[DFT (PBEsol)] monoclinic CoPdB2 (space group P21/c, #14), 2 + 2 superlattice: mean bond length at the Co site for 7-fold coordination = 2.183 angstrom, mean bond length at the Pd site for 7-fold coordination = 2.267 angstrom